Simulation summary

r2SCAN+rVV10 on rescaled rev-vdW-DF2 geometries gives O diffusion from a deeper to a shallower site at Al/Rh-terminated RhAl(110) (1.3 O atoms/nm², from its most stable site up to 2.15 Å deep to that on the surface) (remark: not checked against measurements) an overall activation barrier Ea (not ZPE-corrected) of 0.13 eV.